Computed values

According to r²SCAN, the (211) surface plane of TiC [No. 225] (15.9 Å slab, relaxed in a 1×1 cell, cleaved through a shared atomic plane, Ti-terminated face (opposite face C-terminated), Ti atom 0.86 Å below the topmost atom) (remark: may depend on the slab's thickness; r2SCAN probably overstates the clean faces' magnetism; the clean faces are a reconstruction, which may need heat to form) has an outward displacement from the bulk site of -0.14 Å, a lateral displacement from the bulk site of 0.05 Å, a Bader charge of 1.25 e, a shortest Ti-C distance of 2.016 Å and an atomic magnetic moment of 0.54 μB.

According to HSE06, Ge at a substitutional site paired with Zn at a substitutional site in Si (total spin moment of 2 μB in the 0 charge state and 1 μB in the -1 charge state) (remark: the spin is unsure; such values missed their lab check) has an effective phonon energy (charge 0, along the 0/-1 configuration coordinate) of 23 meV, a relaxation energy (charge -1, from the geometry of charge 0) of 0.13 eV, a Huang Rhys factor (charge -1, from the geometry of charge 0) of 4.9, an effective phonon energy (charge -1, along the 0/-1 configuration coordinate) of 27 meV and an emission width at 0 K (electron capture at charge 0) of 0.11 eV.

At the binary-encounter-Bethe (BEB) theory on G0W0 levels//ωB97X-D3(BJ) level, gaseous Si2 (name: disilicon) (remark: this method missed its lab check) shows a peak total electron-impact ionization cross section of 9.07 Å².

According to DD-PBE0 on HSE06 geometries, a N-for-O substitution paired with a Sc-for-Hf substitution in baddeleyite-type HfO$_2$ (charge +1, spin 1/2, on the O site with 3 Hf at a mean 2.08 Å, about C1 symmetry, nucleus: Hf with 7 O at 2.07 to 2.26 Å, 3.1 Å from the atom with the most spin) has a net spin on the atom (in its Voronoi cell) of 0.006 electrons.

At the RPBE level, a lone Cl ad-atom on Fe(100) shows a distance to the nearest Fe atom (at the easiest hop's saddle) of 2.46 Å, a height above the clean surface's outermost atom (at the easiest hop's saddle) of 1.99 Å, a Bader charge (at the easiest hop's saddle) of -0.66 e and a magnitude of its Hirshfeld spin moment (at the easiest hop's saddle) of 0.15 μB.

At the PBEsol on r²SCAN geometries level, a Mg-for-Rh substitution in RhAl [No. 221] (chemical potentials bounded by the elemental phases or spontaneous vacancy formation, competing compounds not considered) (remark: not checked against measurements) shows a solution energy (Rh-rich, Mg from bulk Mg) of 2.82 eV and a solution energy (Al-rich, Mg from bulk Mg) of 0.88 eV.

At the r²SCAN+rVV10 level, single Nb atom on Se-deficient freestanding monolayer 1H-MoSe$_2$, one Se atom removed from the top surface (where the adatom comes to rest after approaching the upper face) shows a Bader charge of Nb of 0.85 e, a Hirshfeld moment of Nb of 0.87 μB, a net spin moment of 1 μB, a shortest Nb-Mo distance of 2.60 Å and a shortest Nb-Se distance of 2.91 Å.

According to PBE0-D3(BJ)//ωB97X-D3(BJ), an intermediate of the gas-phase oxidative addition Ru(CH3)Cp(CO) + CH4 → RuH(CH3)2Cp(CO) (S = 0, new bonds formed and old bonds not yet broken) (remark: not checked against measurements) has an enthalpy at 298 K relative to the separated reactants of -22.8 kJ/mol.

At the LAK on r²SCAN geometries level, a Zn atom (neighbours O at 1.94, 1.95 and 2.15 Å; H at 1.62 Å; nearest metal Zn at 2.78 Å; 1.62 Å from the defect) at an O vacancy with one H 2.2 Å away (charge -1; as H on metal; the missing O was bonded to 2 Ga and 2 Zn; the metals nearest to the vacant site are Ga at 1.4 Å, Ga at 1.6 Å, Zn at 2.1 Å, Zn at 2.6 Å and Zn at 2.7 Å) in amorphous Ga-Zn oxide (Ga:Zn = 1:1) (remark: such values missed their lab check; a learned potential made the glass; metals trap two of the electrons) shows a quadrupole coupling C_Q of ⁶⁷Zn of 29.1 MHz and a field-gradient asymmetry η of 0.21.

At the RPBE ΔSCF on r²SCAN+rVV10 geometries level, a C atom (bonded to H, 2 C and Zr, and to Ru of the surface) of intact adsorbed ZrCp(NMe2)3 on bare Ru(0001) (coverage 0.99 per nm²) (remark: its lab check passed, but had no case like this; partly dissociated, with a bond stretched by over 18%) shows a core-level C 1s binding energy (from the Fermi level, calibrated to one measured line) of 284.49 eV.

At the rev-vdW-DF2 level, the reaction TiF4* + Al* → TiF3* + AlF* on Al-terminated γ-TiAl(110) precovered with 17.5 Al per nm² (cell cross-section 1.37 nm^2) (remark: the barrier may be too low, as DFT didn't follow the whole path) shows a Ti-F distance in the transition state (breaking bond) of 2.67 Å, a F-Al distance in the transition state (forming bond) of 2.25 Å, a magnitude of the transition state's imaginary frequency (rigid slab) of 191 cm-1, a net Bader charge on the adsorbate in the transition state of -1.50 e and a zero-point correction to the forward barrier of -0.03 eV.

At the RPBE//rev-vdW-DF2 level, C$_2$H$_6$(ads) → C$_2$H$_5$(ads) + H(ads) on the W(110) surface (remark: the reactant is unbound in this method, so this means little) shows an activation barrier from the adsorbed reactant of 0.85 eV.